First-principles data

formula  theory  remark  ΔE (surface-bond-breaking vs lowest-energy intact configuration) [eV]
a 6-atom Nb cluster on α-cristobalite SiO2(101) with 2.4 OSiMe3 and 2.4 OH per nm²  r2SCAN+rVV10  this method missed its lab check; reactions weren't searched for, so a lower one may exist  -4.29
Mn_6/C54-TiSi<sub>2</sub>(001) (bare)  r2SCAN+rVV10  the thin slab distorts; the surface is metastable, as it has a lower form; this method missed its lab check; reactions weren't searched for, so a lower one may exist  -2.25
Al_3 on clean rutile TiO<sub>2</sub>(110)  r2SCAN+rVV10  depends on the slab's thickness; this method missed its lab check; reactions weren't searched for, so a lower one may exist  1.75
Mn_6/θ-TaN(0001):NH (1 ML, on the next N sites)  DFT (PBEsol)  an idealized termination; the same calculation in r2SCAN+rVV10 missed its lab check; reactions weren't searched for, so a lower one may exist  -5.71